DFT results

We ran r2SCAN+rVV10 on HBr on a graphite(0001) slab (associative (non-dissociative) adsorption at 0.77 nm⁻²) and found that its nearest nonbonded approach of adsorbate H to surface C is 2.41 Å and its largest Δr(Br–H) upon adsorption is 0.007 Å.